Relaxed structures from a DFT study of P on Ga's site at the Ga core of the 90° Shockley partial in GaAs (F-43m)

They can include metastable forms and reference structures, such as a clean host or a free molecule. Learned potentials proposed many of the starting structures, and made any amorphous part.

The defect in the dipole's cell (As288Ga287P, charge +2), relaxed in r2SCAN:
576
Lattice="19.6274 -19.6999 0.0151 21.968 19.6999 -0.0305 0 0 16.0337" pbc="T T T"
Ga 22.713 -15.991 0.015
As 22.62 -13.538 0.01
Ga 18 -12.715 0.006
Ga 24.899 -12.683 0.021
As 10.977 -10.254 0.009
As 24.877 -10.24 0.009
Ga 20.287 -9.44 0.004
Ga 27.172 -9.42 0.005
As 20.322 -6.98 0
As 27.195 -6.979 0.005
Ga 22.64 -6.159 0
Ga 29.501 -6.198 0.019
As 29.557 -3.743 0.008
As 35.447 2.825 -0.006
As 21.148 2.871 -0.008
As 14.397 3.009 0.032
Ga 23.48 3.712 -0.013
Ga 9.876 3.842 0.001
Ga 16.674 3.769 0.015
As 30.601 6.103 0.021
As 16.726 6.2 0.012
As 23.586 6.166 -0.008
As 9.84 6.257 -0.008
Ga 12.144 7.015 0.001
Ga 19.02 7.005 -0.001
Ga 25.916 6.979 -0.007
Ga 32.937 6.955 -0.01
As 12.137 9.436 -0.002
As 19.033 9.448 0
As 25.95 9.441 -0.012
Ga 14.436 10.223 0.03
Ga 21.331 10.275 -0.013
Ga 28.274 10.262 -0.002
As 21.291 12.729 -0.02
As 28.247 12.73 -0.021
Ga 16.692 13.473 -0.014
Ga 7.895 0.427 0.128
As 7.653 2.897 0.05
Ga 30.587 3.618 0.076
As 14.406 12.657 0.068
Ga 31.867 -3.014 0.208
Ga 13.871 0.634 0.28
As 32.423 -0.627 0.711
Ga 11.665 0.643 1.419
As 34.716 -0.615 1.73
As 12.25 -3.577 1.877
As 28.781 -0.475 1.942
Ga 24.337 0.428 1.92
Ga 39.294 0.431 1.945
As 21.998 19.28 1.942
As 16.985 -16.818 2.002
Ga 19.288 -15.989 2.009
As 19.169 -13.536 2.008
As 26.042 -13.498 2.015
Ga 14.47 -12.749 2.01
Ga 21.471 -12.715 2.014
As 14.465 -10.266 2.006
As 21.436 -10.261 2.009
As 28.299 -10.23 2.007
Ga 30.611 -9.49 2.01
Ga 9.815 -9.394 2.016
Ga 16.8 -9.444 2.008
Ga 23.736 -9.436 2.016
As 30.603 -7.069 2.011
As 16.842 -6.976 2.007
As 23.765 -6.983 2.008
As 9.827 -6.898 1.997
Ga 19.178 -6.163 2.007
Ga 26.066 -6.168 2.006
Ga 12.177 -6.066 1.952
As 5.024 -3.673 2.006
As 19.307 -3.701 2.004
As 26.159 -3.713 1.997
Ga 35.103 -3.031 1.999
Ga 21.647 -2.867 1.997
Ga 28.465 -2.932 2.009
Ga 7.342 -2.805 2.042
Ga 14.687 -2.82 1.972
As 15.233 -0.409 2.022
As 21.986 -0.418 1.962
Ga 4.635 0.429 2.041
Ga 17.519 0.418 2.01
As 4.236 2.876 1.999
As 17.742 2.872 2.009
As 24.64 2.874 1.981
As 10.986 2.966 1.956
Ga 34.156 3.572 1.998
Ga 20.043 3.707 2.003
Ga 27.013 3.671 1.99
Ga 6.482 3.766 2.005
Ga 13.226 3.854 1.984
As 27.09 6.14 1.992
As 34.1 6.072 1.985
As 20.139 6.159 2.001
As 13.283 6.264 2.016
Ga 29.438 6.943 2.031
Ga 8.687 7.049 1.98
Ga 15.588 7.006 2.013
Ga 22.447 6.994 1.998
As 15.589 9.435 2.027
As 22.477 9.45 1.994
As 29.462 9.431 2.002
Ga 17.881 10.253 2.004
Ga 24.792 10.274 1.992
As 17.838 12.697 2.001
As 24.763 12.734 1.983
Ga 20.125 13.531 1.986
Ga 27.08 13.566 1.987
As 20.014 15.984 1.97
Ga 22.297 16.821 1.962
Ga 32.889 -6.293 2.114
As 31.707 2.77 2.129
As 32.851 -3.865 2.233
As 7.006 -0.355 2.223
Ga 31.029 0.396 2.442
As 11.793 -0.36 3.714
Ga 11.184 -2.759 3.926
As 38.07 -0.432 3.878
Ga 27.641 0.405 3.899
Ga 35.689 0.415 3.858
As 20.438 -16.827 4.013
Ga 22.726 -15.996 4.023
As 15.675 -13.544 4.01
As 22.614 -13.547 4.019
Ga 17.998 -12.722 4.011
Ga 24.898 -12.717 4.03
As 10.979 -10.266 4.014
As 17.969 -10.262 4.011
As 24.861 -10.274 4.021
Ga 27.15 -9.463 4.015
Ga 13.302 -9.399 4.004
Ga 20.288 -9.446 4.015
As 20.324 -6.987 4.011
As 27.151 -7.034 4.013
As 13.323 -6.908 3.988
Ga 29.462 -6.33 4.015
Ga 22.639 -6.165 4.015
Ga 15.683 -6.137 4.009
Ga 8.675 -6.017 4.009
As 29.455 -3.917 3.999
As 36.234 -3.767 4.021
As 15.79 -3.67 4.009
As 22.757 -3.706 4.004
As 8.704 -3.507 4.002
Ga 3.787 -2.882 4.001
Ga 18.174 -2.87 4.01
Ga 25.07 -2.875 3.999
As 3.451 -0.425 3.992
As 18.58 -0.428 4.023
As 25.339 -0.422 3.971
Ga 1.127 0.419 3.979
Ga 14.089 0.422 3.985
Ga 20.916 0.422 4.002
As 28.148 2.828 4.018
As 14.309 2.883 3.957
As 21.167 2.873 4.003
As 35.415 2.857 3.986
As 7.578 2.998 4.02
Ga 16.604 3.702 3.995
Ga 23.499 3.708 3.993
Ga 37.754 3.698 3.969
Ga 9.84 3.846 3.953
As 16.691 6.15 4.012
As 23.601 6.167 3.996
As 9.84 6.265 3.966
Ga 32.94 6.94 3.998
Ga 12.132 7.041 4.008
Ga 18.994 6.971 4.002
Ga 25.932 6.989 3.995
As 19.016 9.419 4.003
As 12.128 9.46 4.016
As 25.972 9.458 3.992
Ga 14.44 10.205 4.037
Ga 21.315 10.255 3.998
Ga 28.303 10.297 3.999
As 21.274 12.708 3.991
As 28.307 12.782 3.985
Ga 16.689 13.485 4.012
Ga 23.575 13.532 3.985
As 23.458 15.986 3.971
Ga 18.849 16.818 3.964
Ga 30.571 3.61 4.124
As 30.596 6.096 4.064
As 14.421 12.63 4.076
Ga 31.665 -3.042 4.238
Ga 8.069 0.61 4.282
As 31.149 -0.638 4.763
Ga 10.319 0.673 5.336
As 28.846 -0.624 5.757
As 34.778 -0.481 5.911
Ga 39.218 0.416 5.895
As 10.928 2.973 5.935
Ga 13.205 3.751 5.919
As 21.926 19.272 5.912
As 16.956 -16.827 6.007
Ga 19.269 -15.998 6.015
As 19.158 -13.543 6.02
As 26.041 -13.509 6.046
Ga 14.507 -12.706 6.015
Ga 21.466 -12.727 6.026
As 21.428 -10.273 6.023
As 14.481 -10.237 6.007
As 28.302 -10.248 6.016
Ga 23.733 -9.465 6.034
Ga 30.605 -9.479 6.038
Ga 9.817 -9.406 6.019
Ga 16.813 -9.433 6.014
As 30.601 -7.052 6.042
As 16.85 -6.971 6.009
As 23.754 -7.01 6.024
As 9.827 -6.913 6.013
Ga 19.184 -6.162 6.015
Ga 26.053 -6.203 6.02
Ga 12.168 -6.069 6.01
As 26.121 -3.757 6.012
As 5.003 -3.708 5.994
As 19.315 -3.703 6.01
As 12.219 -3.573 6.022
Ga 28.421 -3.028 5.985
Ga 14.642 -2.879 6.042
Ga 21.654 -2.869 6.01
Ga 35.077 -2.944 6.009
Ga 7.315 -2.839 5.981
As 15.093 -0.429 6.026
As 21.981 -0.421 6.021
Ga 4.487 0.406 6.033
Ga 17.466 0.425 6.017
Ga 24.304 0.439 5.999
As 4.233 2.868 6.012
As 17.706 2.872 6.007
As 24.623 2.882 6.006
Ga 20.032 3.699 6.004
Ga 26.981 3.698 5.997
Ga 34.235 3.688 6.029
Ga 6.486 3.756 6.041
As 13.257 6.184 5.995
As 20.128 6.151 6.006
As 27.079 6.158 6.007
As 34.153 6.15 6.003
Ga 8.693 7.021 5.982
Ga 15.558 6.972 6.01
Ga 22.443 6.98 6
Ga 29.422 6.969 6.041
As 15.573 9.407 6.038
As 22.47 9.435 6
As 29.456 9.446 6.012
Ga 17.869 10.222 6.007
Ga 24.786 10.256 5.996
As 17.834 12.665 6.004
As 24.751 12.713 5.987
Ga 20.112 13.524 5.992
Ga 27.067 13.539 5.982
As 19.994 15.979 5.974
Ga 22.273 16.816 5.969
Ga 32.897 -6.288 6.091
As 6.792 -0.424 6.054
As 31.908 2.822 6.143
As 32.865 -3.856 6.166
Ga 32.552 0.44 6.449
As 10.383 -0.342 7.754
As 25.503 -0.423 7.937
As 38.221 -0.44 7.948
Ga 27.899 0.418 7.893
Ga 35.926 0.387 7.872
Ga 9.818 3.808 7.93
As 20.43 -16.83 8.016
Ga 22.727 -16.004 8.03
As 22.621 -13.55 8.03
As 15.677 -13.535 8.023
Ga 17.998 -12.715 8.026
As 10.978 -10.258 8.03
As 17.966 -10.254 8.024
As 24.884 -10.277 8.042
Ga 13.308 -9.422 8.016
Ga 20.285 -9.441 8.026
Ga 27.172 -9.44 8.022
As 20.321 -6.981 8.024
As 27.196 -6.994 8.023
As 13.343 -6.943 8.001
Ga 15.696 -6.163 8.02
Ga 22.64 -6.161 8.024
Ga 29.499 -6.203 8.038
Ga 8.6 -6.118 8.012
As 36.224 -3.798 7.997
As 8.517 -3.657 8
As 15.826 -3.7 8.021
As 22.762 -3.7 8.018
As 29.558 -3.747 8.027
Ga 3.784 -2.889 7.999
Ga 18.19 -2.881 8.018
Ga 25.081 -2.864 8.011
Ga 10.836 -2.783 7.961
As 3.343 -0.453 7.982
As 18.522 -0.431 8.031
Ga 1.038 0.407 7.972
Ga 20.857 0.422 8.012
Ga 14.413 0.656 8.035
As 7.626 2.833 8.004
As 35.443 2.823 8.011
As 21.143 2.869 8.012
As 28.186 2.856 7.978
As 14.288 3.031 7.998
Ga 16.641 3.748 8.012
Ga 23.48 3.71 8.007
Ga 37.754 3.707 7.996
As 30.601 6.103 8.04
As 9.827 6.227 7.985
As 16.692 6.179 8.02
As 23.584 6.163 8.01
Ga 12.129 6.984 8
Ga 19.001 6.982 8.012
Ga 25.916 6.977 8.011
Ga 32.938 6.952 8.009
As 12.131 9.409 8.012
As 19.013 9.426 8.015
As 25.949 9.437 8.006
Ga 14.427 10.207 8.044
Ga 21.314 10.254 8.004
Ga 28.275 10.261 8.015
As 21.269 12.706 7.997
As 28.249 12.727 7.997
Ga 16.685 13.462 8.002
Ga 23.57 13.528 7.99
As 23.451 15.979 7.972
Ga 18.845 16.796 7.985
Ga 24.915 -12.733 8.064
Ga 7.885 0.35 8.07
Ga 30.589 3.617 8.095
As 14.4 12.643 8.083
Ga 31.869 -3.017 8.226
As 32.427 -0.629 8.731
As 34.72 -0.62 9.749
As 12.205 -3.58 9.92
Ga 4.568 0.353 9.914
Ga 24.329 0.428 9.947
Ga 10.936 0.658 9.868
As 16.98 -16.821 10.018
Ga 19.284 -15.991 10.021
As 19.168 -13.539 10.026
Ga 14.469 -12.75 10.028
Ga 21.47 -12.718 10.026
As 14.463 -10.266 10.025
As 21.437 -10.265 10.026
As 28.296 -10.267 10.021
Ga 30.607 -9.514 10.025
Ga 9.812 -9.401 10.036
Ga 16.797 -9.444 10.031
Ga 23.74 -9.447 10.033
As 30.6 -7.087 10.026
As 16.837 -6.973 10.037
As 23.768 -6.993 10.025
As 9.816 -6.908 10.019
Ga 19.175 -6.163 10.028
Ga 26.069 -6.176 10.022
Ga 12.159 -6.075 9.979
As 4.993 -3.694 10.012
As 19.302 -3.7 10.033
As 26.163 -3.72 10.014
Ga 35.103 -3.038 10.017
Ga 14.628 -2.873 9.989
Ga 21.643 -2.867 10.018
Ga 28.467 -2.934 10.026
Ga 7.264 -2.729 9.959
As 28.788 -0.478 9.959
As 21.97 -0.418 10.002
Ga 17.425 0.422 10.03
Ga 39.269 0.426 9.972
As 4.228 2.819 10.008
As 17.695 2.869 10.02
As 24.637 2.872 10
As 10.898 3.054 9.988
Ga 6.516 3.6 10.036
Ga 34.155 3.57 10.017
Ga 20.02 3.698 10.013
Ga 27.012 3.67 10.009
As 20.121 6.149 10.017
As 27.088 6.138 10.01
As 34.1 6.071 10.005
As 13.254 6.213 10.023
Ga 29.436 6.94 10.049
Ga 8.677 7.004 9.99
Ga 15.566 6.977 10.033
Ga 22.435 6.983 10.013
As 15.573 9.411 10.043
As 22.466 9.437 10.01
As 29.458 9.428 10.021
Ga 17.867 10.235 10.022
Ga 24.781 10.261 10.007
As 17.827 12.681 10.018
As 24.748 12.717 9.996
Ga 20.113 13.519 10.004
Ga 27.061 13.555 9.999
As 20.001 15.972 9.988
Ga 22.28 16.812 9.979
As 21.955 19.269 9.975
As 26.062 -13.616 10.061
Ga 32.885 -6.304 10.13
As 15.038 -0.418 10.081
As 6.888 -0.331 10.13
As 31.708 2.769 10.147
Ga 13.212 3.791 10.056
As 32.85 -3.874 10.25
Ga 31.033 0.395 10.461
As 11.627 -0.364 11.946
As 38.075 -0.432 11.917
Ga 27.645 0.405 11.914
Ga 35.691 0.412 11.886
As 20.441 -16.83 12.023
Ga 22.727 -15.994 12.011
As 15.675 -13.547 12.027
As 22.616 -13.548 12.029
Ga 17.997 -12.724 12.027
Ga 24.909 -12.743 12.036
As 10.977 -10.266 12.035
As 17.969 -10.265 12.028
As 24.867 -10.295 12.032
Ga 27.152 -9.475 12.026
Ga 13.301 -9.401 12.022
Ga 20.287 -9.448 12.028
As 20.325 -6.99 12.026
As 27.154 -7.045 12.026
As 13.317 -6.909 12.009
Ga 29.463 -6.335 12.029
Ga 22.639 -6.164 12.025
Ga 15.671 -6.12 12.033
Ga 8.654 -6.009 12.019
As 29.457 -3.921 12.014
As 36.235 -3.769 12.04
As 22.758 -3.707 12.018
As 15.76 -3.643 12.041
As 8.645 -3.495 11.95
Ga 3.784 -2.873 12.009
Ga 18.147 -2.861 12.026
Ga 25.072 -2.878 12.012
Ga 11.097 -2.807 11.976
As 3.454 -0.421 11.963
As 25.345 -0.425 11.985
Ga 1.133 0.415 11.984
Ga 20.841 0.423 12.016
As 28.149 2.827 12.035
As 14.292 2.899 12.031
As 21.145 2.869 12.014
As 35.416 2.855 12.004
Ga 16.604 3.703 12.033
Ga 23.485 3.704 12.005
Ga 37.754 3.695 11.986
As 16.682 6.15 12.035
As 23.593 6.163 12.011
As 9.831 6.28 12.007
Ga 32.939 6.939 12.017
Ga 12.141 7.022 12.036
Ga 18.988 6.969 12.022
Ga 25.926 6.986 12.011
As 12.129 9.445 12.031
As 19.013 9.417 12.021
As 25.966 9.456 12.008
Ga 21.313 10.253 12.015
Ga 28.297 10.296 12.017
As 21.273 12.707 12.008
As 28.296 12.781 11.997
Ga 16.688 13.482 12.03
Ga 23.574 13.533 11.998
As 23.457 15.986 11.986
Ga 18.851 16.816 11.986
As 18.463 -0.411 12.066
Ga 13.963 0.466 12.107
Ga 30.571 3.61 12.142
Ga 9.883 3.876 12.073
As 30.595 6.095 12.081
Ga 14.44 10.199 12.056
As 14.42 12.625 12.092
As 7.659 2.906 12.171
Ga 31.666 -3.045 12.254
P 8.343 0.695 12.53
As 31.151 -0.641 12.778
As 28.849 -0.625 13.771
Ga 10.376 0.762 13.754
As 34.776 -0.481 13.935
Ga 39.254 0.419 13.929
As 16.962 -16.826 14.023
Ga 19.274 -15.999 14.025
As 19.16 -13.545 14.034
Ga 14.508 -12.708 14.031
Ga 21.465 -12.728 14.036
As 21.429 -10.274 14.035
As 14.483 -10.239 14.022
As 28.302 -10.236 14.038
Ga 23.731 -9.456 14.032
Ga 9.811 -9.397 14.035
Ga 16.812 -9.43 14.028
As 16.849 -6.966 14.021
As 23.754 -7.005 14.03
As 9.815 -6.901 14.025
Ga 19.183 -6.158 14.025
Ga 26.054 -6.203 14.03
Ga 12.162 -6.072 14.032
As 26.123 -3.758 14.025
As 5.029 -3.659 14.005
As 19.308 -3.7 14.016
As 12.21 -3.578 14.039
Ga 28.422 -3.029 13.998
Ga 21.647 -2.869 14.018
Ga 35.079 -2.943 14.027
Ga 7.354 -2.794 13.955
As 21.965 -0.419 14.011
Ga 24.293 0.438 14
Ga 4.526 0.465 13.952
As 4.228 2.904 14.02
As 17.702 2.866 14.036
As 24.616 2.881 14.017
As 11.021 3.064 14.039
Ga 20.024 3.695 14.021
Ga 26.976 3.698 14.01
Ga 34.236 3.687 14.046
As 34.154 6.15 14.02
As 13.283 6.224 14.032
As 20.128 6.153 14.024
As 27.076 6.158 14.022
Ga 8.695 7.037 14.03
Ga 15.582 6.997 14.046
Ga 22.443 6.985 14.016
As 22.477 9.444 14.016
As 29.453 9.447 14.028
Ga 17.882 10.237 14.027
Ga 24.794 10.27 14.012
As 17.845 12.678 14.022
As 24.766 12.735 14.001
Ga 20.123 13.536 14.01
Ga 27.084 13.57 13.998
As 20.01 15.991 13.994
Ga 22.293 16.827 13.988
As 21.984 19.285 13.955
As 26.049 -13.509 14.062
Ga 30.609 -9.477 14.054
As 30.602 -7.05 14.056
Ga 32.898 -6.287 14.107
Ga 14.619 -2.789 14.069
As 6.889 -0.307 14.053
Ga 17.305 0.426 14.082
Ga 6.488 3.756 14.134
Ga 13.308 3.802 14.062
Ga 29.42 6.969 14.057
As 15.587 9.427 14.059
As 32.866 -3.856 14.184
As 14.9 -0.332 14.208
As 31.908 2.823 14.16
Ga 32.549 0.441 14.466
As 10.184 -0.408 15.873
As 25.5 -0.422 15.94
Ga 27.896 0.418 15.904
Ga 35.932 0.389 15.89
As 20.433 -16.829 16.032
As 15.68 -13.535 16.039
As 17.968 -10.255 16.036
Ga 13.311 -9.424 16.03
As 13.35 -6.948 16.011
Ga 8.591 -6.113 16.03
Ga 15.698 -6.148 16.027
As 36.23 -3.789 16.015
As 15.825 -3.688 16.017
As 22.76 -3.698 16.026
As 8.501 -3.646 16.017
Ga 3.828 -2.857 16.022
Ga 18.187 -2.873 16.025
Ga 25.08 -2.863 16.022
Ga 10.826 -2.812 15.968
As 3.533 -0.398 16.023
As 18.533 -0.428 16.012
As 38.231 -0.436 15.965
Ga 1.153 0.417 16.003
Ga 20.857 0.423 16.004
As 28.184 2.856 15.991
Ga 37.759 3.707 16.012
Ga 23.595 13.553 16.007
As 23.489 16.01 15.992
Ga 18.853 16.801 16.002
